Simulation summary

- InGaBi₂ in #122, +3.6% (001) biaxial strain: PET-OMAD-S (machine-learned potential) volume 35.5 Å³/atom
- CaCu₄In in #216, +3% (110) biaxial strain: PBEsol volume 15.8 Å³/atom